Simulation summary

Formula, Symmetry, Case, Theory, Remark, Result
NbW3Mo2 (110), Imma, 4.0 Å film, r²SCAN, -, DOS near E_F (about ±0.2 eV) 0.909 states/eV per atom
V5InBC, Imm2, -, AM05, -, DOS near E_F (about ±0.4 eV) 0.653 states/eV per atom
Rh2ZnGe (110), Fm-3m, 4.2 Å film, optB88-vdW, doubtful: it includes the strain energy of another functional's geometry, surface energy per unit area 1.32 J/m²
MgLaYAg, P4mm, -, MS-PBEl, doubtful: it includes the strain energy of another functional's geometry, formation enthalpy -0.23 eV per atom
Ti6NiAl2, P-62m, "neutral Ti vacancy (13-fold site), 27-atom cell", GGA-PBEsol, -, DOS near E_F (about ±0.4 eV) 1.057 states/eV per atom
IrRh4, R-3m, "Rh-site Ag (AgRh) (next to 3 Ir and 9 Rh), 1 in 28", PET-OMat-S (machine-learned potential), -, energy of substitution 1.19 eV
WCo2Al, P4/mmm, "(110) surface, 3.8 Å film", HSE, -, electron work function 4.48 eV
Sc4Au3Ge, R-3m, "neutral Sc vacancy (14-fold site), 32-atom cell", GGA-PBEsol, -, DOS near E_F (about ±0.4 eV) 0.729 states/eV per atom
PtNi6Zn2, C2/m, "(100) surface, 7.6 Å film", HISS, doubtful: it includes the strain energy of another functional's geometry, surface energy per unit area 1.03 J/m²
Hf2Zr3N4 (10-10), P-3m1, 5.6 Å film, r²SCAN+SOC, doubtful: it includes the strain energy of another functional's geometry, surface energy per unit area 2.53 J/m²
ordered Cd0.5Hg0.5Te (001), Pnma, 12.1 Å film, GGA-PBEsol, -, average distance from each atom to its closest neighbor 2.745 angstrom; slab thickness d between the centres of the outermost atoms 10.22 angstrom; shortest interatomic distance 2.715 angstrom
Mn5Fe2Ni3, Cmmm, -, r²SCAN, doubtful: this method may have relaxed the cell to another structure than the given one, bulk modulus 139 GPa